Crystal & Case & Functional & Remark & Shear domain wall energy γDW from the Frenkel-Kontorova model [eV/nm] & γDW (tensile, Frenkel-Kontorova) [eV/nm] & Tensile domain wall thickness in the FK model [nm] \\
\hline
bilayer WSSe along the AbA BcB → AbA CaC sliding path (bottom layer S-W-Se, top layer Se-W-S, read upward) & 8 GPa pressure applied perpendicular to the layers, first letter is the lowest site, anion sites in capitals & r2SCAN+rVV10 & not checked against measurements & 1.823 & 2.895 & 3.62 \\